Calculations on Al5Sb3Te3 (121) (No. 25) with r2SCAN+rVV10 yield a surface energy per unit area of 0.68 J/m2.

Calculations on Zr5ZnSb3 (21-30) (No. 193) with r2SCAN yield a surface energy per unit area of 1.44 J/m2.

Calculations on Ti2Ni-type Mg2Pd (110) with r2SCAN yield a surface energy per unit area of 1.09 J/m2.

Calculations on FeCoSi2 (001) (No. 4) with r2SCAN yield a surface energy per unit area of 2.18 J/m2.

With r2SCAN, we obtain for Ti2Ga (10-12) (No. 194) a surface energy per unit area of 2.05 J/m2.

Calculations on La2Al2Sn (201) (No. 127) with r2SCAN yield a surface energy per unit area of 0.86 J/m2.

With r2SCAN, we obtain for Ni5GeP (001) (No. 123) (spin-restricted) a surface energy per unit area of 1.92 J/m2.

With r2SCAN, we obtain for Ag2HgGeTe2S2 (100) (No. 5) (remark: may be polar) a surface energy per unit area of 0.64 J/m2.